DFT results

r²SCAN run on non-crystalline In–Ga–Zn oxide with [In]:[Ga]:[Zn] = 1:3:2, O atom (bonded to 1 In and 2 Ga; 2.65 Å from the defect) at an O vacancy holding two H (charge 0; as two H on metals; the missing O was bonded to 2 Ga and 1 Zn; nearest metals Ga at 1.7 Å, Zn at 2.0 Å, Ga at 2.0 Å, Ga at 3.1 Å and In at 3.4 Å) (remark: not checked against measurements; a learned potential made the glass; with the core hole its sign may differ) finished: initial-state oxygen 1s core-electron binding energy minus its mean value in the film without defects = 0.25 eV, initial-state oxygen 1s core-electron binding energy minus that of the same atom without the defect = 0.11 eV
r²SCAN run on amorphous Ga-Zn oxide (Ga:Zn = 2:1), O atom (bonded to 2 Ga and 1 Zn; 3.10 Å from the defect) at interstitial H (charge +1; as a hydroxyl; nearest metals Ga at 2.4 Å, Zn at 2.5 Å, Ga at 2.7 Å, Ga at 2.8 Å and Zn at 2.8 Å) (remark: not checked against measurements; a learned potential made the glass; without the cell's charged background, about 0.2 eV higher per unit of positive charge; with the core hole its sign may differ) finished: initial-state oxygen 1s core-electron binding energy minus its mean value in the film without defects = 0.45 eV, initial-state oxygen 1s core-electron binding energy minus that of the same atom without the defect = 0.15 eV
r²SCAN run on amorphous In-Ga-Zn oxide (In:Ga:Zn = 2:1:1), O atom (bonded to 2 In, 1 Ga and 1 Zn; 2.63 Å from the defect) at an O vacancy (charge +2; the missing O was bonded to 2 In and 2 Ga; nearest metals In at 2.2 Å, In at 2.5 Å, Ga at 2.5 Å, Ga at 2.6 Å and In at 3.0 Å) (remark: not checked against measurements; a learned potential made the glass; includes a lasting rearrangement of the glass; without the cell's charged background, about 0.2 eV higher per unit of positive charge; with the core hole its sign may differ) finished: initial-state oxygen 1s core-electron binding energy minus its mean value in the film without defects = 0.05 eV, initial-state oxygen 1s core-electron binding energy minus that of the same atom without the defect = 0.42 eV
r²SCAN run on amorphous ternary oxide containing gallium and zinc in a mole ratio of 1 to 2, O atom (bonded to 1 Ga and 3 Zn; 2.94 Å from the defect) at an O vacancy holding one H (charge +1; as H on metal; the missing O was bonded to 2 Ga and 1 Zn; nearest metals Ga at 1.7 Å, Zn at 2.9 Å, Ga at 3.0 Å, Zn at 3.4 Å and Zn at 3.4 Å) (remark: not checked against measurements; a learned potential made the glass; without the cell's charged background, about 0.2 eV higher per unit of positive charge; with the core hole its sign may differ) finished: initial-state oxygen 1s core-electron binding energy minus its mean value in the film without defects = 0.61 eV, initial-state oxygen 1s core-electron binding energy minus that of the same atom without the defect = -0.30 eV